crystal	system	method	remark	specific resistance added to the clean boundary's [fΩ m²]	specific resistance [fΩ m²]	mean electron reflection probability [%]	Landauer conductance per area [×10¹⁵ S/m²]
carbon at a Σ13 (431)[-111] symmetrical tilt grain boundary in body-centered cubic molybdenum	interstitial, 0.99 solute atoms per nm²	PBEsol + Landauer transport	the same calculation in r2SCAN missed its lab check on pure metals' clean boundaries; may not be converged	0.013	0.783	49.0	0.6259
Mn at the Σ17 (410)[001] symmetric tilt grain boundary in fcc Cu	substituting for Cu, 3.79 solute atoms per nm²	r²SCAN + Landauer transport	this method missed its lab check on pure metals' clean boundaries; the functionals differ widely on the added resistance; what a magnetic solute adds depends strongly on the functional; may not be converged	0.031	0.160	15.4	0.9607